DFT results

Calculations on monoclinic Sr6Ga9Al13Zn2 (No. 5) (pair in the middle configuration) with r2SCAN+D3(BJ)-ATM yield a DOS within ~0.4 eV of E_F of 0.221 states/eV per atom.

With GGA-PBEsol, we obtain for the point defect Ga_{Sn} (11-fold site) in tetragonal LaRhSn5 (No. 123) (on 1 of 20 sublattice sites) a DOS within ~0.4 eV of E_F of 0.462 states/eV per atom.